Q: What does r2SCAN+rVV10 give for Se1 Sn1 Te1 (C2/m, no. 12) (at 600 K)?
A: The cutoff frequency for 50% of the phonon heat transport is 40 cm^-1 and the cutoff frequency for 90% of the phonon heat transport is 87 cm^-1.

Task: estimate the r2SCAN+rVV10 result for ordered Sn0.125Ge0.875Te (R3m, no. 160) (at 300 K).
Answer: cutoff frequency for 50% of the phonon heat transport 44 cm^-1 and cutoff frequency for 90% of the phonon heat transport 112 cm^-1

Task: estimate the r2SCAN+rVV10 result for Al1 Ge1 Se3 (P-31m, no. 162) (at 600 K).
Answer: cutoff frequency for 50% of the phonon heat transport 46 cm^-1 and cutoff frequency for 90% of the phonon heat transport 88 cm^-1

Task: estimate the r2SCAN+rVV10 result for Au1 Cs1 S1 (Cmcm, no. 63) (at 300 K).
Answer: cutoff frequency for 50% of the phonon heat transport 27 cm^-1 and cutoff frequency for 90% of the phonon heat transport 63 cm^-1

Task: estimate the r2SCAN+rVV10 result for Ba2 Bi1 Ca2 O1 Sb1 (I4mm, no. 107) (at 300 K).
Answer: cutoff frequency for 50% of the phonon heat transport 38 cm^-1 and cutoff frequency for 90% of the phonon heat transport 149 cm^-1

Task: estimate the r²SCAN result for MgTiRhAl (F-43m) (at 600 K).
Answer: cutoff frequency for 50% of the phonon heat transport 83 cm^-1 and cutoff frequency for 90% of the phonon heat transport 214 cm^-1

Task: estimate the r²SCAN result for GaSbO4 (Cmmm) (at 600 K).
Answer: cutoff frequency for 50% of the phonon heat transport 113 cm^-1 and cutoff frequency for 90% of the phonon heat transport 293 cm^-1

Q: What does r²SCAN give for Na3 O6 Sr2 Ta1 (C2/m, no. 12) (at 600 K)?
A: The cutoff frequency for 50% of the phonon heat transport is 48 cm^-1 and the cutoff frequency for 90% of the phonon heat transport is 163 cm^-1.

Task: estimate the r2SCAN+rVV10 result for Mg1 Mn3 Te4 (P-4m2, no. 115) (at 300 K).
Answer: cutoff frequency for 50% of the phonon heat transport 26 cm^-1 and cutoff frequency for 90% of the phonon heat transport 55 cm^-1

Q: What does r2SCAN+U give for Co1 F6 Ge1 (R-3, no. 148) (at 600 K)?
A: The cutoff frequency for 50% of the phonon heat transport is 64 cm^-1 and the cutoff frequency for 90% of the phonon heat transport is 192 cm^-1.

Q: What does r²SCAN give for As1 Cd1 H1 Sr1 (P63mc, no. 186) (at 300 K)?
A: The cutoff frequency for 50% of the phonon heat transport is 49 cm^-1 and the cutoff frequency for 90% of the phonon heat transport is 107 cm^-1.

Task: estimate the r²SCAN result for SrMg3(CO3)4 (R32) (at 600 K).
Answer: cutoff frequency for 50% of the phonon heat transport 93 cm^-1 and cutoff frequency for 90% of the phonon heat transport 298 cm^-1

Task: estimate the r²SCAN result for Y2Si2O7 (Pnma) (at 300 K).
Answer: cutoff frequency for 50% of the phonon heat transport 66 cm^-1 and cutoff frequency for 90% of the phonon heat transport 150 cm^-1

Q: What does r²SCAN give for cristobalite-type phosphoryl nitride (I212121, no. 24) (at 600 K)?
A: The cutoff frequency for 50% of the phonon heat transport is 138 cm^-1 and the cutoff frequency for 90% of the phonon heat transport is 351 cm^-1.

Q: What does r²SCAN give for zinc orthosilicate (I-42d, no. 122) (at 300 K)?
A: The cutoff frequency for 50% of the phonon heat transport is 60 cm^-1 and the cutoff frequency for 90% of the phonon heat transport is 143 cm^-1.

Q: What does r²SCAN give for Lu2 O4 (C2/m, no. 12) (at 600 K)?
A: The cutoff frequency for 50% of the phonon heat transport is 75 cm^-1 and the cutoff frequency for 90% of the phonon heat transport is 159 cm^-1.

Q: What does r²SCAN give for RbGa3 (I-4m2) (at 300 K)?
A: The cutoff frequency for 50% of the phonon heat transport is 36 cm^-1 and the cutoff frequency for 90% of the phonon heat transport is 82 cm^-1.

Q: What does r2SCAN+rVV10 give for Al1 Bi1 Se5 Sr2 (Cmc21, no. 36) (at 300 K)?
A: The cutoff frequency for 50% of the phonon heat transport is 34 cm^-1 and the cutoff frequency for 90% of the phonon heat transport is 125 cm^-1.

Task: estimate the r2SCAN+U result for Cr1 F4 Mn1 (P21/c, no. 14) (at 300 K).
Answer: cutoff frequency for 50% of the phonon heat transport 65 cm^-1 and cutoff frequency for 90% of the phonon heat transport 203 cm^-1

Task: estimate the r²SCAN result for As1 O3 Sc1 (R3m, no. 160) (at 300 K).
Answer: cutoff frequency for 50% of the phonon heat transport 52 cm^-1 and cutoff frequency for 90% of the phonon heat transport 120 cm^-1

Task: estimate the r²SCAN result for InAl2N3 (Cc) (at 600 K).
Answer: cutoff frequency for 50% of the phonon heat transport 77 cm^-1 and cutoff frequency for 90% of the phonon heat transport 289 cm^-1

Task: estimate the r²SCAN result for F1 O2 Ru1 (Pnna, no. 52) (at 600 K).
Answer: cutoff frequency for 50% of the phonon heat transport 61 cm^-1 and cutoff frequency for 90% of the phonon heat transport 216 cm^-1

Task: estimate the r²SCAN result for BaMg2Ga2N4 (Cm) (at 600 K).
Answer: cutoff frequency for 50% of the phonon heat transport 59 cm^-1 and cutoff frequency for 90% of the phonon heat transport 274 cm^-1

Task: estimate the r2SCAN+U result for Cr1 O8 Sr4 Ta1 (Cmmm, no. 65) (at 600 K).
Answer: cutoff frequency for 50% of the phonon heat transport 66 cm^-1 and cutoff frequency for 90% of the phonon heat transport 394 cm^-1

Q: What does r²SCAN give for rubidium copper trifluoride (I4/mcm, no. 140) (at 300 K)?
A: The cutoff frequency for 50% of the phonon heat transport is 68 cm^-1 and the cutoff frequency for 90% of the phonon heat transport is 283 cm^-1.

Task: estimate the r²SCAN result for B27 titanium monosilicide (at 600 K).
Answer: cutoff frequency for 50% of the phonon heat transport 135 cm^-1 and cutoff frequency for 90% of the phonon heat transport 239 cm^-1

Q: What does r²SCAN give for Cr4 Se8 Sn1 (F-43m, no. 216) (at 600 K)?
A: The cutoff frequency for 50% of the phonon heat transport is 38 cm^-1 and the cutoff frequency for 90% of the phonon heat transport is 78 cm^-1.

Task: estimate the r2SCAN+rVV10 result for ordered Mg0.4Cd0.6Te0.2S0.8 (I-4m2, no. 119) (at 300 K).
Answer: cutoff frequency for 50% of the phonon heat transport 40 cm^-1 and cutoff frequency for 90% of the phonon heat transport 135 cm^-1

Q: What does r²SCAN give for Cu2SnSe2S (Cmc21) (at 300 K)?
A: The cutoff frequency for 50% of the phonon heat transport is 28 cm^-1 and the cutoff frequency for 90% of the phonon heat transport is 61 cm^-1.

Q: What does r2SCAN+U give for ZnMnSnO4 (P4122) (at 600 K)?
A: The cutoff frequency for 50% of the phonon heat transport is 48 cm^-1 and the cutoff frequency for 90% of the phonon heat transport is 98 cm^-1.

Task: estimate the r2SCAN+U+rVV10 result for LiVCl4 (P-1) (at 300 K).
Answer: cutoff frequency for 50% of the phonon heat transport 67 cm^-1 and cutoff frequency for 90% of the phonon heat transport 158 cm^-1

Task: estimate the r2SCAN+rVV10 result for Mn1 Rb1 Sb1 (P4/nmm, no. 129) (at 300 K).
Answer: cutoff frequency for 50% of the phonon heat transport 43 cm^-1 and cutoff frequency for 90% of the phonon heat transport 86 cm^-1